transition-state theory on HSE06-D3(BJ)//r²SCAN+rVV10 with a CCSD(T) cluster correction predicts that the etch step (*O)3Si(OH) + HF(g) + HF(g) → (*O)2SiF(OH) + *OH + HF(g) (HF breaking the Si-O back bond, with a second HF as the proton's relay) on α-quartz SiO2(10-10) with 7.6 vicinal silanols per nm² (1.31 nm² cell) (remark: r2SCAN+rVV10 missed its lab check on barriers; the products lie above the transition state) has a log10 of the rate constant of crossing the barrier in s⁻¹ (from the adsorbed state, 25 °C) of -23.4, a log10 of the rate constant of crossing the barrier in s⁻¹ (from the adsorbed state, 250 °C) of -8.4 and a log10 of the rate constant of crossing the barrier in s⁻¹ (from the adsorbed state, 600 °C) of -0.5. transition-state theory on HSE06-D3(BJ)//r²SCAN+rVV10 predicts that the reaction O-H* + HfCp(NMe2)3 → O-Hf(C5H5)(NMe2)2* + HNMe2 (first ligand exchange) on hydroxylated hexagonal La2O3(0001), with 10.0 OH per nm² (slab area 1.20 nm² per cell) (remark: r2SCAN+rVV10 missed its lab check on barriers) has a log10 of the rate constant of crossing the barrier in s⁻¹ (from the adsorbed state, 100 °C) of 10.4, a log10 of the rate constant of crossing the barrier in s⁻¹ (from the adsorbed state, 200 °C) of 11.0, a log10 of the rate constant of crossing the barrier in s⁻¹ (from the adsorbed state, 300 °C) of 11.4 and a log10 of the rate constant of crossing the barrier in s⁻¹ (from the adsorbed state, 400 °C) of 11.7.